Computed values

TPSS predicts that PbCrO3 [Pm-3m, cubic] (remark: not the ground state) has a density of states within about 0.2 eV of the Fermi energy of 0.562 states/eV per atom, a spin polarization ratio near the Fermi energy of 99.99 % and a largest on-site spin moment of 2.010 μB. Experimentally, it has an ordered moment of 1.9 μB (for Cr, 4.2 K).